Calculated properties

Calculations on Al diffusion along the Σ3 (112)[1-10] symmetric tilt grain boundary in fcc Ir with RPBE (remark: the same calculation in r2SCAN missed its lab check) yield an activation energy Q for diffusion parallel to [1-10], incl. any defect formation of 2.68 eV and an activation energy Q for diffusion parallel to [11-1], incl. any defect formation of 2.93 eV.
With r2SCAN+rVV10, we obtain for the band of the bend of SiH bonded to three Si (10 modes per cell) at the reacting site before the step Si-H* + MoOCl4 → Si-MoOCl3* + HCl on Si(100)-(2×1):H with one H bonded to each Si of every dimer (A_cell = 1.2 nm²) a lower end of the band's harmonic frequency range of 599 1/cm and an ω_harm (highest mode of the band) of 634 1/cm.